Calculated properties

r2SCAN meta-GGA gives tetragonal CeRuBN [No. 129] a mass density of 8.25 g/cm3, a cohesive energy (E_coh) of 6.37 eV/atom and a N(E_F) of 0.917 per eV per atom. r2SCAN meta-GGA predicts that orthorhombic Pd2PtH2 [No. 36] has a mass density of 12.90 g/cm3, a cohesive energy (E_coh) of 3.75 eV/atom and a N(E_F) of 0.256 per eV per atom. r2SCAN meta-GGA gives SrIF [P63/mmc] a mass density of 4.92 g/cm3, a signed distance to the hull of all other phases (positive above) of 72 meV/atom and a cohesive energy (E_coh) of 4.38 eV/atom. r2SCAN meta-GGA predicts that tetragonal BaNbO2N [No. 99] has a mass density of 6.26 g/cm3, a signed distance to the hull of all other phases (positive above) of 25 meV/atom and a cohesive energy (E_coh) of 6.31 eV/atom. DFT (PBEsol) predicts that cubic Ca2IrH6 [No. 225] has a mass density of 5.03 g/cm3 and a N(E_F) of 0.15 per eV per atom. r2SCAN meta-GGA predicts that hexagonal Mg2PtGe [No. 194] has a mass density of 7.46 g/cm3, a cohesive energy (E_coh) of 3.85 eV/atom and a N(E_F) of 0.18 per eV per atom. r2SCAN meta-GGA gives tetragonal CaOsSi3 [No. 107] a mass density of 6.01 g/cm3, a signed distance to the hull of all other phases (positive above) of 113 meV/atom, a cohesive energy (E_coh) of 5.25 eV/atom and a N(E_F) of 0.34 per eV per atom. r2SCAN meta-GGA gives tetragonal Li2PdSi2 [No. 141] a mass density of 4.04 g/cm3, a signed distance to the hull of all other phases (positive above) of 53 meV/atom, a cohesive energy (E_coh) of 3.71 eV/atom and a N(E_F) of 0.30 per eV per atom.